{"compound": "ordered In0.75Ga0.25", "space_group": "I4/mmm", "method": "DFT-PBEsol", "theoretical band gap [eV]": 0.0}
{"compound": "kesterite-type Cu2ZnGeSe4", "method": "DFT (r2SCAN)", "hole mass (harmonic mean over directions) [m_e]": 0.154, "highest zone-centre vibration of the computed cell [cm⁻¹]": 255.8}
{"compound": "MgHg2O3", "space_group": "Pmm2", "method": "WC", "remark": "doubtful: it includes the strain energy of another functional's geometry", "formation energy [eV/atom]": -1.3}
{"compound": "NbRuCu", "space_group": "I4mm", "method": "DFT-PBEsol", "density of states within about 0.2 eV of the Fermi level [states/eV per atom]": 0.717, "mean Fermi velocity [10⁵ m/s]": 2.081, "shear modulus (Hill average) [GPa]": 61.03, "Young's modulus (Hill average) [GPa]": 167.7, "elastic constant C11 [GPa]": 261.6, "elastic constant C12 [GPa]": 238.0}
{"compound": "Ni2B", "space_group": "P6_3/mmc", "system": "on the lattice of Pt2B", "method": "PET-OMat-S (machine-learned potential)", "lowest optical phonon at the zone centre (negative if imaginary) [cm⁻¹]": -50.17}
{"compound": "SnO2", "space_group": "P3_221", "method": "DFT (LDA)", "remark": "doubtful: it includes the strain energy of another functional's geometry", "formation energy [eV/atom]": -1.6, "measured": "SnO2 (rutile, P42/mnm): formation enthalpy = -138.8 kcal/mol, or -2.006 eV/atom"}
{"compound": "Mg3LaAl8", "space_group": "P3m1", "method": "MACE-MPA-0 (machine-learned potential)", "shear modulus (Hill average) [GPa]": 23.24, "Young's modulus (Hill average) [GPa]": 62.17, "elastic constant C11 [GPa]": 90.34, "elastic constant C12 [GPa]": 48.24, "elastic constant C13 [GPa]": 47.09, "elastic constant C33 [GPa]": 110.7}
{"compound": "ZrSe5", "space_group": "Cmcm", "system": "-2.4% uniaxial strain along [001]", "method": "r2SCAN+D3(BJ)", "longest distance from Zr to its first shell of neighbours [Å]": 2.750, "mean transverse strain [%]": 0.435}
{"compound": "CaAg2Ga4", "space_group": "I4/mmm", "method": "PET-MAD-S 1.6 (machine-learned potential)", "remark": "without LO-TO splitting", "highest zone-center phonon [cm-1]": 228}
{"compound": "Ag2GaBO4", "space_group": "I-4", "method": "TASK", "theoretical smallest direct gap [eV]": 1.851}
{"compound": "WF5", "space_group": "C2/c", "method": "r2SCAN+rVV10", "density [g/cm³]": 5.860, "mean distance to the nearest neighbour [Å]": 1.878, "lattice constant a [Å]": 9.356, "lattice constant b [Å]": 4.925, "lattice constant c [Å]": 7.544, "β of the conventional cell [°]": 114.6}
{"compound": "ordered MgAl0.5In1.5Se4", "space_group": "R-3m", "method": "DFT-PBEsol", "hole mass (harmonic mean over directions) [m_e]": 0.567, "shear modulus (Hill average) [GPa]": 20.34, "Young's modulus (Hill average) [GPa]": 54.72, "highest zone-centre vibration of the computed cell [cm⁻¹]": 292.0, "energy of mixing from MgAl2Se4 and MgIn2Se4 in the Fd-3m structure [meV/atom]": 8.244, "Poisson's ratio (Hill average)": 0.345}
{"compound": "Au2Bi2O2SSe", "space_group": "P4mm", "method": "vdW-DF2", "remark": "without LO-TO splitting", "highest zone-center phonon [cm-1]": 374}
{"compound": "Ba2SrLa3Ca6", "space_group": "I4mm", "method": "DFT (r2SCAN)", "volume [Å³/atom]": 46}
{"compound": "ordered Si0.5Ge0.125Sn0.375", "space_group": "R3m", "system": "+1% biaxial strain in the (0001) plane", "method": "PET-OMAD-S (machine-learned potential)", "energy relative to the unstrained cell [meV/atom]": 1.610, "mean in-plane stress, positive in tension [GPa]": 1.028}
{"compound": "V3Ta2MoC6", "space_group": "P4mm", "method": "r2SCAN+SOC", "density of states within about 0.4 eV of the Fermi level [states/eV per atom]": 0.470}
{"compound": "Si2C3", "space_group": "C2/m", "method": "DFT (r2SCAN)", "formation energy [eV/atom]": 0.6}
{"compound": "HfTi2S6", "space_group": "P-31m", "method": "vdW-DF-cx", "volume [Å³/atom]": 20}
{"compound": "TaCuGaAl", "space_group": "Pmmm", "method": "DFT (r2SCAN)", "lowest optical phonon at the zone centre (negative if imaginary) [cm⁻¹]": 120.4, "electron-phonon coupling constant λ": 0.164, "electrons' mean free path at 300 K [nm]": 22.35}
{"compound": "NaLaLiInCl6", "space_group": "R3", "method": "DFT-PBEsol", "hole mass (harmonic mean over directions) [m_e]": 3.473, "shear modulus (Hill average) [GPa]": 5.37, "Young's modulus (Hill average) [GPa]": 14.76, "elastic constant C11 [GPa]": 26.33, "elastic constant C12 [GPa]": 17.48, "elastic constant C13 [GPa]": 15.57}
{"compound": "Rb2PtF4Cl2", "space_group": "I4/mmm", "method": "DFT (r2SCAN)", "remark": "doubtful: two programs disagree under PBEsol", "lattice constant c [Å]": 8.210}
{"compound": "Mg2NbPd3", "space_group": "P4/mmm", "method": "MACE-MPA-0 (machine-learned potential)", "formation energy [eV/atom]": -0.6}
{"compound": "TaVCu6Zn4", "space_group": "I4/mmm", "system": "at 5 GPa", "method": "r2SCAN+SOC", "volume [Å³/atom]": 12}
{"compound": "Hf3Ti2In", "space_group": "Cmmm", "method": "r2SCAN+rVV10", "volume [Å³/atom]": 20}